Simulation summary

Cr3S4 in P63/m, No. 176
functional: DFT-r2SCAN
⟨V_Bader⟩(Cr): 9.7 Å³
⟨V_Bader⟩(S): 23.2 Å³

C9H12N2O4 in Cc, No. 9
functional: r2SCAN+rVV10
⟨V_Bader⟩(C): 8.3 Å³
⟨V_Bader⟩(H): 5.3 Å³
⟨V_Bader⟩(O): 17.3 Å³
⟨V_Bader⟩(N): 14.7 Å³

ThAsS in P4/nmm, No. 129
functional: DFT-r2SCAN
⟨V_Bader⟩(Th): 20.7 Å³
⟨V_Bader⟩(As): 22.3 Å³
⟨V_Bader⟩(S): 24.7 Å³

UTe4Cl6 in C2/m
functional: r2SCAN+rVV10
⟨V_Bader⟩(U): 18.6 Å³
⟨V_Bader⟩(Te): 36.4 Å³
⟨V_Bader⟩(Cl): 32.8 Å³

SrPt2Bi4 in P42/mnm
functional: r2SCAN+rVV10
⟨V_Bader⟩(Sr): 20.6 Å³
⟨V_Bader⟩(Pt): 27.4 Å³
⟨V_Bader⟩(Bi): 28.1 Å³

V6IrPd in Pm-3, No. 200
functional: DFT-r2SCAN
⟨V_Bader⟩(V): 10.9 Å³
⟨V_Bader⟩(Ir): 22.8 Å³
⟨V_Bader⟩(Pd): 19.9 Å³

Y2ScCu6 in P6/mmm, No. 191
functional: DFT-r2SCAN
⟨V_Bader⟩(Y): 15.3 Å³
⟨V_Bader⟩(Sc): 12.0 Å³
⟨V_Bader⟩(Cu): 18.9 Å³

Tb2Co3Si5 in Ibam, No. 72
functional: DFT-r2SCAN
⟨V_Bader⟩(Tb): 15.3 Å³
⟨V_Bader⟩(Co): 14.0 Å³
⟨V_Bader⟩(Si): 14.9 Å³

Sm2HfS5 in Pnma, No. 62
functional: DFT-r2SCAN
⟨V_Bader⟩(Sm): 17.1 Å³
⟨V_Bader⟩(Hf): 12.2 Å³
⟨V_Bader⟩(S): 24.2 Å³

Sc4FeRh in C2/c
functional: DFT-r2SCAN
⟨V_Bader⟩(Sc): 13.9 Å³
⟨V_Bader⟩(Fe): 26.4 Å³
⟨V_Bader⟩(Rh): 37.6 Å³

HfMo2 in P63/mmc, No. 194
functional: DFT-r2SCAN
⟨V_Bader⟩(Hf): 14.9 Å³
⟨V_Bader⟩(Mo): 19.4 Å³

C12H12F6N4Si in P-1, No. 2
functional: r2SCAN+rVV10
⟨V_Bader⟩(Si): 2.3 Å³
⟨V_Bader⟩(C): 9.8 Å³
⟨V_Bader⟩(N): 12.1 Å³
⟨V_Bader⟩(H): 4.5 Å³
⟨V_Bader⟩(F): 14.7 Å³